According to MACE-MPA-0 (machine-learned potential), Cs$_2$MgSnS$_4$ in I-42m, #121 has a B$_0$ of 18 GPa.
According to DFT-PBEsol, ordered Sr$_{0.5}$Ca$_{0.5}$Si$_{0.5}$Ge$_{0.5}$N in Pm, #6 has a D$_{calc}$ of 4.363 g/cm^3, a mean nearest-neighbor separation of 2.012 angstrom, a unit-cell edge length a of 7.213 angstrom, a lattice parameter b of 3.666 angstrom, a length of lattice vector c of 7.382 angstrom and a conventional unit cell angle β of 90.42 degrees.
At the DFT (LDA) level, CoPtAl$_6$ in Cm, #8 shows a mean density of states in a window of roughly ±0.4 eV centred on E$_F$ of 0.605 states/eV per atom, a degree of spin polarisation around E$_F$ of -20.72 % and a maximum site-projected spin moment of 0.830 Bohr magnetons.
At the DFT-PBEsol level, neutral antisite Sn on the Au sublattice (Sn$_{\mathrm{Au}}$) (site 3 of 4) in Au$_9$Ag$_2$Sn in P4/mmm, #123 (24-site supercell) shows a mean density of states in a window of roughly ±0.4 eV centred on E$_F$ of 0.302 states/eV per atom.
According to DFT (r2SCAN), IrPtTe$_6$ in R-3, #148 has a unit-cell edge length a of 6.606 angstrom, a length of lattice vector c of 16.29 angstrom, a D$_{calc}$ of 9.330 g/cm^3, a mean nearest-neighbor separation of 2.665 angstrom and a smallest interatomic separation of 2.659 angstrom.
At the DFT (r2SCAN) level, KLiMnCl$_6$ in P312, #149 shows a unit-cell edge length a of 6.300 angstrom and a length of lattice vector c of 6.863 angstrom.
According to HSE03, MnCo$_2$Zn in Fm-3m, #225 has a mean density of states in a window of roughly ±0.4 eV centred on E$_F$ of 0.380 states/eV per atom, a degree of spin polarisation around E$_F$ of -28.56 % and a maximum site-projected spin moment of 3.530 Bohr magnetons.
At the DFT (r2SCAN) level, the (11-20) surface of Cd2Zn3S2Te3 in R3m (6.3 Å film) shows a γ$_{surf}$ of 0.29 J/m^2.